Mn3Os13 (Amm2) by r2SCAN meta-GGA => formation energy 0.10 eV/atom
tetragonal Cu3Au5 (P4/mmm) by r2SCAN meta-GGA => volume 15.3 Å³/atom
cubic ordered ZnTe0.125Se0.875 (F-43m) by HSE06 hybrid DFT => calculated band gap 2.13 eV
tetragonal Ru3Si (P4/mmm), (102) slab, slab: large by BEEF-vdW, on RPBE's structures => adsorption energy of H2O by BEEF-vdW -0.37 eV, adsorption energy of NH3 by BEEF-vdW -0.85 eV, adsorption energy of H2O less that of NH3 by BEEF-vdW 0.49 eV
tetragonal TiPt7 (I4/mmm), (114) slab by RPBE => adsorption energy of H by RPBE -0.41 eV, adsorption energy of OH by RPBE -0.537 eV, adsorption energy of H less that of OH by RPBE 0.13 eV
η-Ti4Zn2N by r2SCAN meta-GGA => magnetic moment 0.00 μB/atom
Ta3SiN (Cmcm) by r2SCAN meta-GGA => shear modulus 132 GPa, Young's modulus 339 GPa
tetragonal LiMg2Ag2 (I4/mmm), (110) slab by r2SCAN meta-GGA => surface energy 0.85 J/m2
monoclinic ZrNb5C4 (C2/m) by r2SCAN meta-GGA => volume 13.5 Å³/atom
monoclinic LiGd2S3 (C2/c) by r²SCAN+rVV10 => elongation of the equilibrium shape 1.002, flatness of the equilibrium shape 1.05, mean surface energy of the equilibrium shape 0.76 J/m², formation energy of a 5 nm particle -2.023 eV per atom, sphericity of the equilibrium shape 0.84
tetragonal SrPbSe2 (P4/mmm) by HSE06 with spin-orbit coupling => calculated band gap 0.49 eV
orthorhombic Sr4GaSb (Pnma), (101) slab by r²SCAN+rVV10 (remark: perhaps lowered by a distortion) => surface energy 0.65 J/m2
monoclinic TaNb2W8 (C2/m) by r2SCAN meta-GGA => bulk modulus 280 GPa
SrIrTeO6 (P312) by r2SCAN meta-GGA => formation energy -1.60 eV/atom
rhombohedral GdSbTe3 (R3m) by r²SCAN+rVV10 (remark: the magnetic order is undecided) => largest atomic moment 7.04 μB, magnetisation 0.00 T, lead of parallel spins over the best other order -1 meV per magnetic atom
NaGaGe2O6 pyroxene by HSE06 hybrid DFT => magnetic moment 0.00 μB/atom